Simulation summary

| compound | case | theory | remark | ΔE(upright or heaped − flat-lying) [eV] |
|---|---|---|---|---|
| a 4-atom W cluster on bare NiAl(110) | unreacted with the surface | r2SCAN+rVV10 | this method missed its lab check | 1.67 |